DFT results

- Li₆AuSn [R3̄m]: DFT-r2SCAN interband ε2 (3 eV) 4.2, interband ε2 (5 eV) 4.3